G0W0+BSE gives rhombohedral Ba1 C4 Mg3 N8 [R-3m] a ground-state direct-exciton binding energy of 1.005 eV and an index of refraction at 589 nm (excitons included) of 1.914.
G0W0+BSE predicts that La2ZnPtO6 [R-3] (remark: doubtful) has a ground-state direct-exciton binding energy of 0.826 eV and an index of refraction at 589 nm (excitons included) of 2.311.
HSE06+BSE predicts that antifluorite rubidium(I) oxide has a ground-state direct-exciton binding energy of 0.616 eV, a lowest bright exciton energy of 2.731 eV and an index of refraction at 589 nm (excitons included) of 2.161.
HSE06+BSE gives cubic K1 Rb1 S1 [F-43m] a ground-state direct-exciton binding energy of 0.695 eV, a lowest bright exciton energy of 2.781 eV and an index of refraction at 589 nm (excitons included) of 2.194.
HSE06+BSE gives cubic RbLiSO4 (lithium rubidium sulphate) [F-43m] (at the lattice parameters of CsLiSO4) a ground-state direct-exciton binding energy of 1.438 eV and an index of refraction at 589 nm (excitons included) of 1.541.
HSE06+BSE predicts that cubic Cs3 F1 O4 S1 [P-43m] has a ground-state direct-exciton binding energy of 1.221 eV and an index of refraction at 589 nm (excitons included) of 1.630.
HSE06+BSE predicts that trigonal Al1 Cu2 Ga1 O4 [P-3m1] has a ground-state direct-exciton binding energy of 0.507 eV and an index of refraction at 589 nm (excitons included) of 2.473.
HSE06+BSE gives trigonal ordered Sc0.5Al0.5N [P3m1] a ground-state direct-exciton binding energy of 0.325 eV, a lowest bright exciton energy of 4.112 eV and an index of refraction at 589 nm (excitons included) of 2.526.
HSE06+BSE gives monoclinic Au1 Cu1 I4 Rb1 Tl1 [C2] (uniaxial strain ε = +1% along [100]) a ground-state direct-exciton binding energy of 1.268 eV.
HSE06+BSE predicts that monoclinic La1 O6 Sr2 Ta1 [C2/m] (at the lattice parameters of Ba2LaTaO6) (remark: doubtful) has a ground-state direct-exciton binding energy of 0.745 eV, a lowest bright exciton energy of 4.754 eV and an index of refraction at 589 nm (excitons included) of 2.136.
HSE06+BSE gives tetragonal N2 O1 Zr2 [I4/mmm] a ground-state direct-exciton binding energy of 0.292 eV, a lowest bright exciton energy of 2.773 eV and an index of refraction at 589 nm (excitons included) of 2.558.
HSE06+BSE predicts that cubic Li3VO4 (trilithium vanadate) [P-43m] has a ground-state direct-exciton binding energy of 2.440 eV, a lowest bright exciton energy of 3.414 eV and an index of refraction at 589 nm (excitons included) of 1.865.
G0W0+BSE gives trigonal La1 O6 Ta1 Zr1 [P-31c] (remark: doubtful) a ground-state direct-exciton binding energy of 0.783 eV, a lowest bright exciton energy of 5.684 eV and an index of refraction at 589 nm (excitons included) of 2.086.
HSE06+BSE predicts that orthorhombic silicon(IV) sulfide (uniaxial strain ε = -1.5% along [010]) has a ground-state direct-exciton binding energy of 0.951 eV and an index of refraction at 589 nm (excitons included) of 2.233.
G0W0+BSE predicts that orthorhombic GeH3Cl (monochlorogermane) [Cmc21] (pressurized to 4.5 GPa) has a ground-state direct-exciton binding energy of 0.640 eV, a lowest bright exciton energy of 6.902 eV and an index of refraction at 589 nm (excitons included) of 1.911.
HSE06+BSE gives orthorhombic AlVO4 (aluminium orthovanadate) [Cmcm] a ground-state direct-exciton binding energy of 1.244 eV, a lowest bright exciton energy of 3.559 eV and an index of refraction at 589 nm (excitons included) of 2.133.
HSE06+BSE predicts that cubic potassium zinc trifluoride has a ground-state direct-exciton binding energy of 1.400 eV, a lowest bright exciton energy of 7.012 eV and an index of refraction at 589 nm (excitons included) of 1.508. When it is measured, the refractive index is 1.53 (at 589 nm).
HSE06+BSE gives tetragonal Ag1 Li1 S4 Sc2 [I-4] a ground-state direct-exciton binding energy of 0.527 eV, a lowest bright exciton energy of 2.996 eV and an index of refraction at 589 nm (excitons included) of 2.573.
HSE06+BSE gives tetragonal O4 Sn1 Ti1 [I-4m2] a ground-state direct-exciton binding energy of 0.784 eV, a lowest bright exciton energy of 3.580 eV and an index of refraction at 589 nm (excitons included) of 2.308.
HSE06+BSE predicts that monoclinic ScAlO3 (scandium orthoaluminate) [P21/m] ((100) biaxial strain, ε = -1.5%) has a ground-state direct-exciton binding energy of 1.353 eV, a lowest bright exciton energy of 5.696 eV and an index of refraction at 589 nm (excitons included) of 1.917.
HSE06+BSE gives trigonal BeS (beryllium monosulfide) [P-3m1] ((0001) biaxial strain, ε = -2%) a ground-state direct-exciton binding energy of 0.576 eV, a lowest bright exciton energy of 5.545 eV and an index of refraction at 589 nm (excitons included) of 2.341.
HSE06+BSE predicts that trigonal As1 Ba1 O6 Sb1 [P312] (pressurized to 8 GPa) has a ground-state direct-exciton binding energy of 0.633 eV and an index of refraction at 589 nm (excitons included) of 1.920.
G0W0+BSE predicts that tetragonal Cl6 In1 Se1 Tl1 [I-4] has a ground-state direct-exciton binding energy of 0.462 eV and an index of refraction at 589 nm (excitons included) of 2.275.
G0W0+BSE predicts that scheelite-type calcium molybdenum oxide [I41/a] has a ground-state direct-exciton binding energy of 1.387 eV, a lowest bright exciton energy of 4.790 eV and an index of refraction at 589 nm (excitons included) of 1.984. In experiments on it, the refractive index is 1.974 (powellite, tetragonal, at 589 nm).